First-principles data

We ran PBEsol on triclinic CsMgBeI5 (P1) and found that its K_0 is 7 GPa.
When Ba2RhPd (R3m) (+1.5% uniaxial strain along [1-100]) is calculated with r2SCAN, the volume is 38.2 Å³/atom.